DFT results

Within r2SCAN meta-GGA, Ni₃As (I-4) is found to have an interband ε2 (0.5 eV) of 81, an interband ε2 (0.75 eV) of 48, an interband ε2 (1 eV) of 39, an interband ε2 (1.25 eV) of 32, an interband ε2 (1.5 eV) of 27 and an interband ε2 (2 eV) of 19.

Pt₃Cu₄Au₂ (C2/m) was studied in r2SCAN meta-GGA, where its interband ε2 (0.5 eV) equals 81, its interband ε2 (0.75 eV) equals 53, its interband ε2 (1 eV) equals 44, its interband ε2 (1.25 eV) equals 36, its interband ε2 (1.5 eV) equals 29 and its interband ε2 (2 eV) equals 19.

Ba₂Au₄Zn₃Al (P-4m2) was studied in r2SCAN meta-GGA, where its interband ε2 (3 eV) equals 7.1 and its interband ε2 (5 eV) equals 5.3.

NaAg₂Cl₄ (Imma) was studied in r2SCAN+rVV10, where its interband ε2 (3 eV) equals 0.37 and its interband ε2 (5 eV) equals 1.0.

Within r2SCAN meta-GGA, Ba₂LaPdO₆ (Fm-3m) is found to have an interband ε2 (3 eV) of 3.8 and an interband ε2 (5 eV) of 2.7.

LaIrSn₂ (Cmcm) was studied in r2SCAN meta-GGA, where its interband ε2 (0.5 eV) equals 38, its interband ε2 (0.75 eV) equals 29, its interband ε2 (1 eV) equals 20, its interband ε2 (1.25 eV) equals 18, its interband ε2 (1.5 eV) equals 14 and its interband ε2 (2 eV) equals 16.

Within r2SCAN meta-GGA, La₂Rh₂Sb (Immm) is found to have an interband ε2 (3 eV) of 20 and an interband ε2 (5 eV) of 9.3.

Within r2SCAN meta-GGA, ThRh2Ge2 (I4/mmm) is found to have an interband ε2 (3 eV) of 12 and an interband ε2 (5 eV) of 9.6.

La₅Mg (P4/mmm) was studied in r2SCAN meta-GGA, where its interband ε2 (0.5 eV) equals 63, its interband ε2 (0.75 eV) equals 46, its interband ε2 (1 eV) equals 46, its interband ε2 (1.25 eV) equals 38, its interband ε2 (1.5 eV) equals 31 and its interband ε2 (2 eV) equals 21.

Y3Pd4In2 (C2/m) was studied in r2SCAN meta-GGA, where its interband ε2 (3 eV) equals 7.7 and its interband ε2 (5 eV) equals 8.0.

Pr₂AuP₃ (Pnma) was studied in r2SCAN meta-GGA, where its interband ε2 (0.5 eV) equals 14, its interband ε2 (0.75 eV) equals 15, its interband ε2 (1 eV) equals 13, its interband ε2 (1.25 eV) equals 12, its interband ε2 (1.5 eV) equals 15 and its interband ε2 (2 eV) equals 15.

Within r2SCAN meta-GGA, ScMgPt₂Al₂ (P-3m1) is found to have an interband ε2 (3 eV) of 9.7 and an interband ε2 (5 eV) of 7.6.

CaMg₂ (P6₃/mmc) was studied in r2SCAN meta-GGA, where its interband ε2 (0.5 eV) equals 89, its interband ε2 (0.75 eV) equals 63, its interband ε2 (1 eV) equals 44, its interband ε2 (1.25 eV) equals 23, its interband ε2 (1.5 eV) equals 12 and its interband ε2 (2 eV) equals 4.7.

Within r2SCAN meta-GGA, CaYMg2Au4 (P4/mmm) is found to have an interband ε2 (3 eV) of 4.2 and an interband ε2 (5 eV) of 4.9.

Th4Sb3N4 (Amm2) was studied in r2SCAN meta-GGA, where its interband ε2 (0.5 eV) equals 36, its interband ε2 (0.75 eV) equals 15, its interband ε2 (1 eV) equals 3.7, its interband ε2 (1.25 eV) equals 1.9, its interband ε2 (1.5 eV) equals 2.4 and its interband ε2 (2 eV) equals 13.

ZrNiAl3 (P21/m) was studied in r2SCAN meta-GGA, where its interband ε2 (3 eV) equals 18 and its interband ε2 (5 eV) equals 11.

VNi₂Ru (I-4m2) was studied in r2SCAN meta-GGA, where its interband ε2 (3 eV) equals 28 and its interband ε2 (5 eV) equals 7.2.

NbV₄W (F-43m) was studied in r2SCAN meta-GGA, where its interband ε2 (0.5 eV) equals 44, its interband ε2 (0.75 eV) equals 51, its interband ε2 (1 eV) equals 37, its interband ε2 (1.25 eV) equals 35, its interband ε2 (1.5 eV) equals 41 and its interband ε2 (2 eV) equals 44.

Y₂Pd₄AlSn (P-3m1) was studied in r2SCAN meta-GGA, where its interband ε2 (0.5 eV) equals 76, its interband ε2 (0.75 eV) equals 21, its interband ε2 (1 eV) equals 16, its interband ε2 (1.25 eV) equals 16, its interband ε2 (1.5 eV) equals 13 and its interband ε2 (2 eV) equals 5.8.

Within r2SCAN meta-GGA, Ca₃Pd₂Ga₃Ge (P-62m) is found to have an interband ε2 (3 eV) of 12 and an interband ε2 (5 eV) of 5.8.

Mg₂Pt₃Ga (R-3m) was studied in r2SCAN meta-GGA, where its interband ε2 (3 eV) equals 12 and its interband ε2 (5 eV) equals 7.3.

Within r2SCAN meta-GGA, Ti₆Nb₂Al (C2/m) is found to have an interband ε2 (3 eV) of 17 and an interband ε2 (5 eV) of 7.0.

Within r2SCAN meta-GGA, Mg₂Ag₂In (C2/c) is found to have an interband ε2 (0.5 eV) of 46, an interband ε2 (0.75 eV) of 31, an interband ε2 (1 eV) of 29, an interband ε2 (1.25 eV) of 30, an interband ε2 (1.5 eV) of 30 and an interband ε2 (2 eV) of 28.

Within r2SCAN meta-GGA, EuMgCdAs₂ (P3m1) is found to have an interband ε2 (3 eV) of 11 and an interband ε2 (5 eV) of 12.

Within r2SCAN meta-GGA, Ba₃SrZn₄ (P4/mmm) is found to have an interband ε2 (0.5 eV) of 48, an interband ε2 (0.75 eV) of 33, an interband ε2 (1 eV) of 28, an interband ε2 (1.25 eV) of 16, an interband ε2 (1.5 eV) of 10 and an interband ε2 (2 eV) of 12.

Within r2SCAN meta-GGA, Hf₃Ru₄Ga (R-3m) is found to have an interband ε2 (0.5 eV) of 27, an interband ε2 (0.75 eV) of 14, an interband ε2 (1 eV) of 11, an interband ε2 (1.25 eV) of 17, an interband ε2 (1.5 eV) of 21 and an interband ε2 (2 eV) of 17.

Sr₂PtIn₂ (C2/m) was studied in r2SCAN meta-GGA, where its interband ε2 (3 eV) equals 7.2 and its interband ε2 (5 eV) equals 3.6.

IrZn₂ (I4/mmm) was studied in r2SCAN meta-GGA, where its interband ε2 (0.5 eV) equals 0.41, its interband ε2 (0.75 eV) equals 2.6, its interband ε2 (1 eV) equals 13, its interband ε2 (1.25 eV) equals 18, its interband ε2 (1.5 eV) equals 21 and its interband ε2 (2 eV) equals 19.

Within r2SCAN meta-GGA, Ca₂CuGe₃ (Pmm2) is found to have an interband ε2 (3 eV) of 14 and an interband ε2 (5 eV) of 7.2.

Y₂RhGa₆ (P-3m1) was studied in r2SCAN meta-GGA, where its interband ε2 (0.5 eV) equals 69, its interband ε2 (0.75 eV) equals 60, its interband ε2 (1 eV) equals 38, its interband ε2 (1.25 eV) equals 33, its interband ε2 (1.5 eV) equals 29 and its interband ε2 (2 eV) equals 20.

Pd₈Te (I4/mmm) was studied in r2SCAN meta-GGA, where its interband ε2 (0.5 eV) equals 112, its interband ε2 (0.75 eV) equals 92, its interband ε2 (1 eV) equals 62, its interband ε2 (1.25 eV) equals 44, its interband ε2 (1.5 eV) equals 31 and its interband ε2 (2 eV) equals 18.

Within r2SCAN meta-GGA, CaYCu₄ (Imm2) is found to have an interband ε2 (3 eV) of 9.2 and an interband ε2 (5 eV) of 4.5.